At the r²SCAN+rVV10 level, tungsten(V) fluoride [C2/c, monoclinic] shows a lowest Γ-point phonon frequency excluding acoustic modes (imaginary reported as negative) of 65.45 cm⁻¹.
At the PBEsol level, ordered Ge₀.₄Sn₀.₆ [Imma, orthorhombic] (remark: without LO-TO splitting) shows a highest phonon wavenumber at q = 0 (without LO–TO splitting) of 226 cm⁻¹.